Calculated properties

According to PET-OMAD-S (machine-learned potential), Rb4BeAsP (R3m) has a compression modulus of 16 GPa. At the MACE-MPA-0 (machine-learned potential) level, Ca5Li2 (C2/c) (remark: doubtful) shows a compression modulus of 15 GPa. At the MACE-MPA-0 (machine-learned potential) level, HfCrNb2C4 (C2/m, No. 12) shows a compression modulus of 268 GPa. At the MACE-MPA-0 (machine-learned potential) level, Li2CuPS4 (I-42m, No. 121) shows a compression modulus of 40 GPa.